{"formula": "adsorbate-free Co(0001)", "case": "band of the skeletal bend at S bonded to C and three Co (mixed with the Co-S stretch of S bonded to C and three Co; skeletal bend at Co bonded to 9 Co and S; one mode per cell) at the reacting site after the step EtSH → SEt* + H* (EtSH dissociates at a bond to H), 0.8 nm² per periodic cell", "xc": "GGA-PBEsol", "remark": "not checked against measurements; the product may have lower forms", "absolute IR intensity A per cell (E-field perpendicular to the surface) [km/mol]": 0.1}
{"formula": "4H-SiC", "sg": "P63mc", "case": "vacancy of Si next to interstitial F, 4H polytype, charge -2, spin 1/2, on the quasi-cubic site of Si, about Cs symmetry, nucleus: F with 1 C at 1.42 Å, part of the defect, 2.37 Å from the atom with the most spin", "xc": "PBEsol on HSE06 geometries", "remark": "in a test radical the isotropic part was over 25% off the all-electron value", "Fermi contact hyperfine constant for ¹⁹F [MHz]": 28.1, "anisotropic ¹⁹F hyperfine constant b (A∥ = a + 2b) [MHz]": 70.9}
{"formula": "amorphous InGaZnO4 (cooled at 3 K/ps)", "case": "O atom (of a hydroxyl; neighbours In at 2.17 Å (which has 6 O), In at 2.18 Å (6 O), In at 2.37 Å (4 O); H at 0.990 Å; 0.99 Å from the defect) at interstitial H (charge -1; as a hydroxyl; nearest metals Zn at 2.2 Å, In at 2.6 Å, Ga at 2.6 Å, In at 2.7 Å and In at 2.8 Å)", "xc": "LAK on r2SCAN geometries", "remark": "such values missed their lab check; a learned potential made the glass; metals trap two of the electrons, and in HSE06 such forms are almost never as stable as charge +1; includes a lasting rearrangement of the glass", "C_Q(¹⁷O) [MHz]": -5.44, "η (EFG)": 0.69}
{"formula": "Si₀.₅Ge₀.₅(100)(2×1) surface with one hydrogen atom bonded to each end of every dimer", "case": "surface Si atom (bonded to H, Si and Ge, and to C of the adsorbate; level with the adsorbate-free surface's top heavy atom) beside reacted GaMe3 (split into C2H6Ga (on Ge) and CH3 (on Si)), adsorbed at a surface density of 0.82 × 10¹⁴ per cm²", "xc": "r2SCAN on r2SCAN+rVV10 geometries", "remark": "one random arrangement of the alloy; other products may be lower", "ground-state Bader charge of Si [e]": 1.47, "Si Bader charge (core-hole state, incl. hole charge) [e]": 0.30}
{"formula": "second transition state in the aqueous oxidation of the Ge-S bond of GeH2(OH)-SGeH3 (a cluster model of GeS2) by Br2", "case": "3 further explicit waters, etchant at 1 mol/L, multistep oxidation; at this point: Ge-O forms and Ge-S breaks", "xc": "ωB97M-V/SMD//B3LYP-D4", "remark": "the vibrations don't confirm a saddle", "bond order (Wiberg) of the Ge–S linkage to the departing fragment": 0.78, "q_IAO(central Ge) [e]": 0.93, "charge of the departing S atom in the intrinsic atomic orbital basis [e]": -0.23}
{"formula": "wurtzite AlN alloyed with Sc at 50% of cation sites, where Sc-containing and Sc-free basal cation planes alternate", "case": "Al₂₄Sc₂₄N₄₈ cell at its equilibrium lattice parameters", "xc": "HSE06 hybrid DFT", "remark": "the same calculation in r2SCAN+rVV10 missed its lab check", "high-frequency relative permittivity ε_∞ perpendicular to c": 5.11, "extraordinary component of the high-frequency dielectric tensor, E ∥ c": 5.07}
{"formula": "rutile-structured TiO₂ with 1 aluminum substituted for titanium and 1 interstitially incorporated hydrogen per 8 formula units", "case": "(110) film, 0% biaxial misfit strain, most stable of the configurations tested, P1 phase, ideal rutile frame with a ≤ b", "xc": "r2SCAN+rVV10", "remark": "not checked against measurements; the cell is polar, so this may be a frozen ferroelectric's response; undoped rutile TiO2 comes out much too soft; includes local shifts around the defects", "ionic polarization calculated from formal charges [μC cm⁻²]": 10.6}
{"formula": "Si(CH3)2(ads) → SiCH3(ads) + CH3(ads) on Ir(111)", "xc": "rev-vdW-DF2", "breaking Si-C bond distance at the TS [Å]": 2.09, "absolute value of the transition-state imaginary frequency, frozen slab [cm⁻¹]": 110, "net adsorbate charge at the transition state from Bader analysis [e]": 1.06, "ΔZPE‡ (forward) [eV]": 0.00}
{"formula": "orthorhombic dinickel silicide (Ni₂Si)", "sg": "Pnma, No. 62", "case": "(001) surface, outer planes as cut: Ni/Si/Ni/Ni at depths of 0.0/0.4/1.0/1.7 Å, axes: 5.0 × 3.7 × 7.0 Å", "xc": "r2SCAN+rVV10//rev-vdW-DF2", "remark": "not checked against measurements", "work function Φ [eV]": 4.59, "measured": "Ni2Si (Pnma): work function 4.94 eV"}
{"formula": "Au_6 on bare Ge(100)-p(2×2) with tilted (buckled) dimers", "case": "no reaction with the surface", "xc": "HSE06+D3(BJ)//r2SCAN+rVV10", "remark": "the same calculation in r2SCAN+rVV10 missed its lab check; rests on an intact structure that is metastable against reacting with the surface", "energy of the heaped or upright form less the flat-lying form [eV]": 0.68}
{"formula": "gas-phase bond fission of MoSF₂ yielding MoF₂ + S", "xc": "CCSD(T)//ωB97X-D3(BJ)", "remark": "not checked against measurements; some of this molecule's thresholds have a large triples correction", "BDE at 0 K [eV]": 4.70}
{"formula": "gadolinium–titanium co-doped tetragonal ZrO₂ (P42/nmc), on 12.5% and 6.25% of cation sites respectively, with 3.12% of O sites vacant as compensation", "case": "fully relaxed Zr₂₆Gd₄Ti₂O₆₂ supercell, one special quasi-random structure", "xc": "r2SCAN meta-GGA", "remark": "the same calculation in r2SCAN+rVV10 missed its lab check; the tetragonal cell is distorted, and is tetragonal only on average; the cell is held, and may deform if free", "tr(ε^S)/3 (static, relative)": 39.6, "smallest principal value of ε_r^S (static)": 29.0, "intermediate principal value of the clamped static dielectric tensor": 40.9, "largest principal static ε_r at constant strain": 48.8}
{"formula": "CH2C(C)O adsorbed on Rh(111)", "xc": "optB88-vdW//rev-vdW-DF2", "remark": "the same calculation in rev-vdW-DF2 missed its lab check", "reaction energy to form it from the gases CH₄, H₂O and H₂ [eV]": 3.81}
{"formula": "Cu/Ru/Cu trilayer of fcc Cu(111) and hcp Ru(0001), the Ru being 7 atomic planes thick", "case": "written from the bottom layer up, lattice-matched with 13:12:13 surface cells, strains up to 1.8%, close-packed rows misoriented by 16° at the lower interface and 16° at the upper, upper lead in the same crystal orientation as the lower", "xc": "r2SCAN meta-GGA", "remark": "an idealized interface", "interlayer distance between the lower Cu and Ru [Å]": 2.29, "shortest Cu–Ru distance across the interface between the lower Cu and the Ru layer [Å]": 2.46}
{"formula": "cubic nickel monoaluminide (NiAl)", "sg": "Pm3̄m, No. 221", "case": "Li atom occupying a Ni lattice site, rich limits from the elemental reference phases or the onset of spontaneous vacancy formation, neglecting secondary compound phases", "xc": "RPBE on r2SCAN geometries", "remark": "not checked against measurements", "Li impurity formation energy in the Ni-rich limit, referenced to bulk Li [eV]": 0.90, "Li impurity formation energy in the Al-rich limit, referenced to bulk Li [eV]": -0.14}
{"formula": "Al4Ca", "sg": "I4/mmm", "xc": "PBEsol + defect scattering theory", "remark": "not checked against measurements; a host atom left its site as it relaxed", "residual resistivity per at.% of excess Ca (dilute limit, with Al vacancy as the compensating defect, at the 4d Al site) [μΩ cm]": 86.5}
{"formula": "clean TiN (100) facet", "case": "reaction Mo(MeCp)(CO)2(NO) → O* + C8H7MoNO2* (Mo(MeCp)(CO)2(NO) = dicarbonyl(methylcyclopentadienyl)(nitrosyl)molybdenum), in-plane cell area 1.16 nm²", "xc": "RPBE//r2SCAN+rVV10", "remark": "r2SCAN+rVV10 missed its lab check on barriers", "transition-state energy relative to the adsorbed state [eV]": 0.56, "transition-state energy relative to the separated reactants [eV]": 0.16}
{"formula": "Si₃N₄ (amorphous, 4.3 NH₂ + 4.3 NH per nm²)", "case": "surface N atom (bonded to 2 H and Si, and to In of the adsorbate; donating an H bond to N; 0.1 Å above the adsorbate-free surface's top heavy atom) beside reacted InMe3 (split into C2H6In (on N) and CH3 (on Si)), adsorbed at a surface density of 0.86 × 10¹⁴ per cm²", "xc": "HSE06 ΔSCF on r2SCAN+rVV10 geometries", "remark": "its lab check passed, but had no case like this; one small patch, and a learned potential made the glass; the surface is metastable, as it has a lower form; other products may be lower", "N 1s binding energy (referenced to the vacuum level of the adsorbate-free surface, calibrated to one measured line) [eV]": 403.70, "ΔBE(N 1s) vs. the substrate peak [eV]": 2.62}
{"formula": "the aqueous cleavage of the Si-N bond of Si(CH3)(NH2)2-NHSiH3 (a cluster model of SiCN) by HF", "case": "3 further explicit waters, etchant at 1 mol/L, associative path", "xc": "r2SCAN-D4/SMD//B3LYP-D4", "remark": "this method missed its lab check", "Gibbs energy change ΔG for forming the prereaction complex from the separated reactants at 25 °C [kJ mol⁻¹]": -5.6, "ΔG‡(TS1) vs. separated reactants (Si–O formation, 25 °C) [kJ mol⁻¹]": 22.7, "G(first intermediate, adduct) − G(separated reactants) at 25 °C [kJ mol⁻¹]": -7.6, "G(TS2, 2 H transfers) − G(separated reactants) at 25 °C [kJ mol⁻¹]": 2.0, "free energy of intermediate 2 (an adduct) with respect to the isolated reactants at 25 °C [kJ mol⁻¹]": -6.0, "Gibbs free energy of TS3 (2 H transfers) relative to the separated reactants at 25 °C [kJ mol⁻¹]": -12.4}
{"formula": "single gas-phase pair of neutral Sc and Xe atoms", "case": "lowest electronic state found, head-on collision, vs. center-of-mass energy", "xc": "scalar-relativistic PBE0", "remark": "not checked against measurements", "internuclear separation at closest approach for E = 1 eV [Å]": 2.561, "internuclear separation at closest approach for E = 3 eV [Å]": 2.211, "internuclear separation at closest approach for E = 10 eV [Å]": 1.854, "internuclear separation at closest approach for E = 30 eV [Å]": 1.527, "internuclear separation at closest approach for E = 100 eV [Å]": 1.174, "internuclear separation at closest approach for E = 300 eV [Å]": 0.880}
{"formula": "interstitial H near the interface of SiO2 on the polar faces of 4H-SiC", "case": "4.6 Å into the 4H-SiC from interface 1, the Si face, (0001), of 4H-SiC against SiO2, bonded to 1 C + 1 Si at charge +1, bonded to 3 Si at charge -1", "xc": "HISS", "remark": "one site in one model; a metastable level in HSE06; the same calculation in HSE06 missed its lab check", "E(+1/0) − E_V in terms of the 4H-SiC valence band edge [eV]": 2.67}
{"formula": "amorphous In-Ga-Zn oxide (In:Ga:Zn = 1:3:2)", "case": "O atom (neighbours Ga at 1.85 Å (which has 3 O), Zn at 1.91 Å (5 O), Ga at 2.15 Å (5 O), In at 2.28 Å (6 O); 3.18 Å from the defect) at an O vacancy holding one H (charge 0; as H on metal; the missing O was bonded to 2 Ga and 1 Zn; nearest metals Ga at 1.8 Å, Ga at 1.9 Å, Zn at 2.6 Å, Ga at 3.5 Å and Zn at 3.6 Å)", "xc": "LAK on r2SCAN geometries", "remark": "a learned potential made the glass; this form is never the stable one in HSE06", "s-like net spin within the atom's PAW radius [electrons]": 0.005, "on-site p spin magnetisation within the PAW radius [electrons]": 0.053}
{"formula": "B1 magnesia", "case": "S atom occupying an O lattice site, lowest formation energy configuration for each q", "xc": "HSE06 hybrid DFT", "remark": "not checked against measurements", "Ω_rel for q = +1 with E_F at the valence-band maximum [Å3]": 16.2, "V_rel (q = +1, E_F = CBM) [Å3]": 26.5}
{"formula": "2H-aluminum nitride", "case": "Cl atom occupying a N lattice site, lowest formation energy configuration for each q", "xc": "r2SCAN meta-GGA", "remark": "not checked against measurements", "lowest principal value of the force dipole tensor at defect charge q = +1, Fermi level at the top of the valence band (positive when it dilates the crystal) [eV]": 14.0, "elastic dipole tensor, middle principal component, q = +1, E_F at VBM, positive if the defect expands the lattice [eV]": 15.9, "P_1 in the +1 charge state for E_F = E_v (elastic dipole principal values ordered P_1 ≥ P_2 ≥ P_3, positive for dilatation of the crystal) [eV]": 24.7}
{"formula": "Os", "sg": "P63/mmc", "case": "free-standing 0.87 nm diameter [10-10] nanowire, 20 atoms per repeat", "xc": "r2SCAN meta-GGA", "remark": "not checked against measurements; magnetic here, unlike the bulk, perhaps spuriously", "per-atom excess energy E_exc vs. bulk (0 K) [eV atom⁻¹]": 1.651, "(E − E_bulk)/A at 0 K (A the nominal surface area) [J/m^2]": 4.09}
{"formula": "the aqueous oxidation of the Si-Si bond of Si(OH)-Si across the dimer of a nine-atom cage cut from Si(100) and capped with H (a cluster model of silicon) by peracetic acid", "case": "3 further explicit waters, etchant at 1 mol/L, multistep oxidation", "xc": "LC-ωPBE-D3(BJ)/SMD//B3LYP-D4", "remark": "this method missed its lab check", "effective activation Gibbs energy at 25 °C (maximum rise above the lowest preceding minimum, reactants included) [kJ mol⁻¹]": 95.5, "per-bond log10 TST rate (rate in s⁻¹) for 1 M etchant at T = 25 °C": -3.9}
{"formula": "gaseous SiH2(NHtBu)", "case": "name: (tert-butylamido)dihydridosilicon", "xc": "B2GP-PLYP-D3(BJ)//ωB97X-D3(BJ)", "remark": "not checked against measurements", "first vertical ionization energy [eV]": 7.01, "adiabatic ionization potential [eV]": 6.12, "EA_vert [eV]": 0.21, "AEA [eV]": 0.98, "vertical photodetachment energy of the anion [eV]": 1.72}
{"formula": "the reaction cyclo[CH(SiCl)CHCHCHCH]* → cyclo[CH(Si)CHCHCHCH]* + Cl* on Si-terminated PtSi(011) (axes b < a < c)", "xc": "harmonic transition-state theory on r2SCAN+rVV10//rev-vdW-DF2", "remark": "the same calculation in rev-vdW-DF2 missed its lab check on barriers; only an estimate, as no saddle converged", "log10 k_f(200 °C) in s⁻¹": 6.6, "log10 k_f(300 °C) in s⁻¹": 7.7, "log10 k_f(400 °C) in s⁻¹": 8.4, "log10 of the backward rate constant in site⁻¹ s⁻¹ at 300 °C and unit coverages": 5.4}
{"formula": "elementary step SiH₂I₂* → SiHI₂* + H* on Si-terminated MoSi₂(101̄1) (hexagonal phase)", "xc": "rev-vdW-DF2", "remark": "the saddle is mainly another motion than the bond's breaking; further bonds break past the saddle", "breaking Si-H bond distance at the TS [Å]": 1.52, "absolute value of the transition-state imaginary frequency, frozen slab [cm⁻¹]": 14, "net adsorbate charge at the transition state from Bader analysis [e]": -0.02, "ΔZPE‡ (forward) [eV]": -0.04}
{"formula": "gaseous TeCl(NH2)⁺", "case": "doublet, cation of: amidochlorotellurium", "xc": "ωB97X-D3(BJ)", "d(Te–Cl) [Å]": 2.244, "d(Te–N) [Å]": 1.923, "θ(Cl–Te–N) [deg]": 96}
{"formula": "gaseous Nb(iBu)Cl4", "xc": "PBE0-D3(BJ)", "dipole moment μ [D]": 2.76, "energy of the highest occupied molecular orbital [eV]": -7.98, "calculated ε_LUMO − ε_HOMO [eV]": 4.29, "ZPVE [kJ mol⁻¹]": 333.0, "molar entropy under standard conditions of pressure, 298 K [J/(mol K)]": 486, "harmonic vibrational frequency of the most intense IR band [cm⁻¹]": 389}
{"formula": "B₂H₆ on the bare In₂O₃(111) surface, bixbyite structure", "case": "coverage 0.56 per nm², reacted: split into 2 × BH2 (on O) and H2 (unbound), 4 B-H bonds opened and 1 H-H bond formed", "xc": "r2SCAN+rVV10", "remark": "not checked against measurements; electrons probably enter the slab's conduction band, so it's sensitive to the cell and method; other products may be lower", "ΔE_ads, reactive, from the gas phase (exothermic < 0) [eV]": -2.01}